Simulation summary

Crystal, Symmetry, Case, Method, Remark, Result
hydroxylated monoclinic HfO2(-111) with terminal and bridging OH densities of 2.3 and 2.3 nm⁻² respectively, -, "band of the antisymmetric Hf-O stretch of OH bonded to two Hf (mixed with the Hf-F stretch of F bonded to Hf and W; one mode per cell) at the reacting site after the step O-H* + WF6 → O-WF5* + HF, simulation cell of 1.3 nm²", DFT (PBEsol), "not checked against measurements; other bonds also changed, which the equation doesn't show; the product may have lower forms; less sure, as it couples to atoms that were held", "infrared intensity (per cell, field normal to the surface) 6.4 km/mol"
monoclinic ZrO2, -, "Ga-C pair (GaZr–CO), charge +1, at a 3-fold site of O, C1 symmetry, local vibrational mode: the 2nd highest of 2, an asymmetric O-C-O stretch", DFT (r2SCAN), "its lab check passed, but had no case like this; the structure may be metastable in r2SCAN", harmonic wavenumber 882 cm-1; harmonic wavenumber (¹³C in place of ¹²C at the defect's C) 864 cm-1; harmonic wavenumber (¹⁸O in place of ¹⁶O at an O 1.43 Å from the defect's C) 868 cm-1
ordered Ga0.5Al0.5Sb, P-4m2, "Sb-site O (OSb), chemically ordered alloy", r2SCAN+rVV10, -, "distance from the O atom to its nearest neighbour, Al (charge -1) 1.73 Å; displacement of the O atom from the lattice site (charge -1) 1.25 Å"
"hydroxyl-terminated α-Al2O3(0001), 15.3 bridging OH per nm²", -, "reaction O-H* + NiCp2 → O-Ni(C5H5)* + CpH (first ligand exchange), surface supercell of 1.37 nm²", rev-vdW-DF2//r2SCAN+rVV10, r2SCAN+rVV10 missed its lab check on barriers, "activation barrier (from the adsorbed state) 1.92 eV; transition-state energy (relative to the separated reactants) 1.28 eV; reverse barrier (from an intermediate) 0.90 eV; overall barrier (largest rise from any state to a later one, desorption included) 2.03 eV"
wurtzite GaN, -, "Si-Ca pair (SiGa–CaGa), net magnetization 1 μB (q = +1), 0 μB (q = 0)", hybrid DFT (HSE06), "from an extrapolated curve; such barriers missed their lab check, and real ones can be far lower", Marcus capture barrier (hole capture at charge 0) 0.05 eV
single Co adatom on Ta(110) with 0.25 ML Ni substituted into the top layer, -, -, r2SCAN+rVV10, "this method missed its lab check on metal adatoms; the adatom is metastable, as it's lower once it enters or rearranges the surface; the adatom is partly embedded, or the surface buckles under it; functionals disagree on its spin; the slab's magnetism may be an artefact; the added element's arrangement is assumed", adsorption energy from the free atom (negative if bound) -4.590 eV
aqueous-phase reaction between NH2OH and Ge(OH)3(SiH3) forming Ge(OH)3(ONH2) and SiH4, -, "1 M undissociated species in pure water, implicit solvent only", r2SCAN-D4/SMD//B3LYP-D4, checked against only a few measurements, Gibbs energy of reaction at 25 °C -16.6 kJ/mol
α-cristobalite SiO2(101) with a single-silanol surface concentration of 4.9 × 10¹⁴ cm⁻², -, "reaction O-SiHCl2* + H2O2 → O-SiHCl(OOH)* + HCl (co-reactant's ligand exchange; following O-H* + SiHCl3 → O-SiHCl2* + HCl; the grafted Si is bonded to one O of the surface), simulation cell of area 1.63 nm²", HSE06-D3(BJ)//r2SCAN+rVV10 with a ωB97M-V cluster correction, not checked against measurements, "adsorption energy before reaction (negative if bound) -0.60 eV; reaction energy (from the separated reactants to the separated products) -0.14 eV; reaction energy (from the separated reactants to the adsorbed products, before desorption) -0.45 eV; desorption energy of the gaseous product 0.31 eV"
clean Ru(0001), -, "band of the rock of CH3 bonded to three Ru (mixed with the torsion of CH3 bonded to three Ru; the higher in wavenumber of 2 such; one mode per cell) at the reacting site after the step SiMe3* → SiMe2* + Me* (earlier: SiMe3(NMe2) dissociates at its bond to NMe2), simulation cell of 1.0 nm²", DFT (PBEsol), such values missed their lab check in r2SCAN+rVV10; the product may have lower forms, harmonic wavenumber 479 cm-1
β-Si3N4(0001) with 6.0 NH2 and 6.0 NH per nm², -, "band of the antisymmetric N-H stretch of NH2 bonded to Si (one mode per cell) at the reacting site after the step Ru(dmbd)(CO)3 → Ru(dmbd)(CO)2* + CO (dmbd = 2,3-dimethylbutadiene), 1.5 nm² cell", DFT (PBEsol), not checked against measurements; the product may have lower forms, "infrared intensity (per cell, field normal to the surface) 0.6 km/mol"
InAs (F-43m) at a substitutional Hg doping level of 5.6×10²⁰ cm⁻³ (In-site dopant fraction x = 3.12%), -, "without spin-orbit coupling, r2SCAN+rVV10 cell size and shape kept as before doping, periodically spaced neutral dopants", DFT (r2SCAN), not checked against measurements, shift of the valence band edge on doping (aligned at the host's cores) 0.100 eV; spectral weight kept by the valence band edge 95 %; share of the valence band edge on Hg 3.3 %; shift of the conduction band edge on doping (aligned at the host's cores) 0.034 eV; spectral weight kept by the conduction band edge 100 %; share of the conduction band edge on Hg 1.3 %
amorphous Ga-Zn oxide (Ga:Zn = 5:1), -, "Ga atom (bonded to 4 O; 3.80 Å from the defect) at an O vacancy holding one H (charge +1; as H on metal; the missing O was bonded to 3 Ga and 1 Zn; nearest metals Ga at 1.7 Å, Ga at 2.1 Å, Ga at 2.3 Å, Zn at 2.8 Å and Ga at 3.5 Å)", HSE06 on r2SCAN geometries, such values missed their lab check; a learned potential made the glass, quadrupole coupling C_Q of ⁷¹Ga -19.5 MHz
tetragonal (P42/nmc) Hf0.75Zr0.25O2 with Gd on 6.25% of the cation sites and compensating vacancies on 1.56% of the O sites, -, "stress-free, one quasi-random Hf23Zr7Gd2O63 cell", r2SCAN+rVV10, -, mean Bader charge of Gd 2.22 e; mean Bader charge of Hf 2.74 e; mean Bader charge of Zr 2.69 e; mean Bader charge of O -1.37 e
reactant complex (RC) for the insertion reaction SiH3N(CH3)2 + GeH2 → CH3N(CH3)SiH2GeH3 in the gas phase, -, multiplicity = 1, PBE0-D3(BJ)//ωB97X-D3(BJ), not checked against measurements, enthalpy at 298 K relative to the separated reactants -109.9 kJ/mol
otherwise clean AlAs(110), -, "reaction SiH3* → SiH2* + H* (decomposition of an adsorbed fragment; the group's H moves to a surface Al atom that is two bonds from its site, and its Si atom bonds to a surface As atom that is three or more bonds from its site) at two bonded surface atoms (Al-SiH3 and As-H), simulation cell of area 1.36 nm²", rev-vdW-DF2//r2SCAN+rVV10, r2SCAN+rVV10 missed its lab check on barriers, activation barrier 0.76 eV; reverse barrier 0.74 eV
zinc-blende ZnSe, F-43m, "vacancy-Li pair (VZn–LiZn), charge -1, atom: Zn with 3 Se at 2.37 to 2.40 Å, 4.4 Å from the defect", DFT (r2SCAN), -, Bader charge of Zn (ground state) 0.77 e; change in the Bader charge of Zn (from the perfect crystal) -0.03 e